DFT results

H/Ge(100)-(2×1) at one H per dimer atom, reaction AsH3 → AsH2* + H*, in-plane cell area 1.28 nm²
functional: r2SCAN+rVV10
As–Ge separation at the saddle point for the bond that forms: 2.48 Å
H–Ge separation at the saddle point for the bond that forms: 2.08 Å
d<sub>TS</sub>(As–H) of the bond cleaved in the reaction: 1.60 Å
lower limit of the transition-state imaginary frequency: 764 1/cm